Formula  Symmetry  System  Functional  Remark  Result
SiH3 adsorbed on (112)-oriented, Si-terminated tetragonal MoSi2 after prior adsorption of 12.1 O atoms/nm²  -  surface cell area 1.24 nm²  rev-vdW-DF2  the surface itself rearranges; the layer has a lower arrangement that the search missed; may include a further rebuilding of the surface  shortest bond from adsorbate Si to surface Si 2.46 Å; shortest bond from adsorbate Si to surface Mo 2.67 Å; shortest bond from adsorbate H to surface Si 1.85 Å; longest Si-H bond length within the adsorbate 1.59 Å
rock salt MgO  -  carbon-for-oxygen substitution  HSE  a charge may not be stable; the carriers may be the host's own; a further charge may be stable  highest stable charge 6 e
amorphous InGaZnO4 with a low mass density of 5.53 g cm⁻³  -  In atom (neighbours O at 2.06, 2.08, 2.12, 2.21, 2.34 and 2.44 Å; nearest metal Ga at 3.06 Å; 2.89 Å from the defect) at interstitial H (charge 0; as H on metal; nearest metals Zn at 1.8 Å, In at 2.4 Å, Zn at 2.5 Å, In at 2.9 Å and Ga at 3.2 Å)  r²SCAN  a learned potential made the glass; this form is never the stable one in HSE06  net s spin on the atom (in its PAW sphere) -0.001 electrons; net p spin on the atom (in its PAW sphere) -0.001 electrons; net d spin on the atom (in its PAW sphere) 0.000 electrons
H_i in a-In-Ga-Zn-O (In:Ga:Zn = 1:2:1)  -  mean value over samples  HSE06 (relaxed in HSE06)  a learned potential made the glass; the activation energy is too high, to judge by measurements  long-range migration barrier from the deepest site (charge +1) 1.37 eV
bare Mo(110)  -  surface Mo atom (bonded to H and 10 Mo; level with the adsorbate-free surface's top heavy atom; one of 3 alike) beside reacted HI (split into I (on Mo) and H (on Mo)), coverage 0.89 per nm²  PBEsol ΔSCF on r²SCAN+rVV10 geometries  its lab check passed, but had no case like this; other products may be lower  core-level Mo 3d5/2 binding energy (from the Fermi level, calibrated to one measured line) 227.73 eV; core-level Mo 3d5/2 binding-energy shift (relative to the substrate's own line) -0.17 eV
gaseous NiCl2(py)⁻  -  doublet, anion of: dichloro(pyridine)nickel  ωB97X-D3(BJ)  -  zero-point energy 2.531 eV
NiSi  Pnma  free-standing 1.84 nm thick (010) film, 11 atomic layers, with 3.5 N atoms/nm² adsorbed in an ordered layer on the top face  RPBE on rescaled r²SCAN geometries  this method missed its lab check on elements' work functions  work function (mean of the top and bottom faces) 4.58 eV
the reaction Ru(cod)* + O* → Ru(cyclo[CCH2CH2CHCHCH2CH2CH])* + OH* on Ru(0001)  -  cod: 1,5-cyclooctadiene  rev-vdW-DF2  -  C-H distance in the transition state (breaking bond) 1.40 Å; H-O distance in the transition state (forming bond) 1.28 Å; magnitude of the transition state's imaginary frequency (rigid slab) 1485 cm-1; net Bader charge on the adsorbate in the transition state -0.63 e; zero-point correction to the forward barrier -0.16 eV
the gas-phase dissociative electron attachment e⁻ + SiEt(OMe) → SiEt⁻ + OCH3  -  -  CCSD(T)//ωB97X-D3(BJ)  not checked against measurements  thermochemical threshold energy at 0 K 3.84 eV
Ta  Im-3m  1/2⟨111⟩ screw dislocation, Burgers vector 1/2⟨111⟩, line along ⟨111⟩, dipole array with cores 25 Å apart  GGA-PBEsol  not checked against measurements  core energy (core radius b) 0.220 eV/Å; line energy (core and elastic parts) 0.631 eV/Å; prelogarithmic elastic factor 0.253 eV/Å; excess volume per unit length 1.5 Å³/Å
an isolated pair of neutral C and Zr atoms  -  lowest electronic state found, relative to the separate atoms  scalar-relativistic ωB97M-V  not checked against measurements  interaction energy (0.4 Å apart) 980.8 eV; interaction energy (0.45 Å apart) 709.8 eV; interaction energy (0.5 Å apart) 527.0 eV; interaction energy (0.6 Å apart) 306.7 eV; interaction energy (0.7 Å apart) 182.5 eV; interaction energy (0.8 Å apart) 107.3 eV
Ir  Fm-3m  free-standing (111) slab, 1.78 nm thick,, 8 layers of atoms, upper face decorated with ordered nitrogen adatoms (7.8 nm⁻²), J ∥ [10-1], T = 300 K, decomposed by projected weight in spheres around the atoms  r²SCAN  the adsorbed layer is unstable against desorbing as molecules  share of the ballistic conductance (on the adsorbed N) 1.1 %; share of the ballistic conductance (layer 1 from the top) 10.3 %; share of the ballistic conductance (layer 2 from the top) 12.6 %; share of the ballistic conductance (layer 3 from the top) 11.1 %; share of the ballistic conductance (layer 4 from the top) 11.6 %; share of the ballistic conductance (layer 5 from the top) 12.2 %